r²SCAN run on wurtzite AlN (P63mc), O on N's site next to S on N's site, charge 0 (remark: such values missed their lab check) finished: ΔEB(N 1s) relative to the perfect crystal (initial state, mean of 2 atoms 2.7 Å from the defect centre) = -0.04 eV, initial-state N 1s core-level shift ΔEB with respect to the perfect crystal for the atom at 2.9 Å from the defect centre = -0.18 eV, initial-state N 1s core-level shift ΔEB with respect to the perfect crystal for the atom at 3.4 Å from the defect centre = -0.15 eV, initial-state N 1s core-level shift ΔEB with respect to the perfect crystal for the atom at 4.1 Å from the defect centre = 0.11 eV, initial-state N 1s core-level shift ΔEB with respect to the perfect crystal for the atom at 4.5 Å from the defect centre = -0.41 eV, initial-state N 1s core-level shift ΔEB with respect to the perfect crystal for the atom at 4.6 Å from the defect centre = -0.48 eV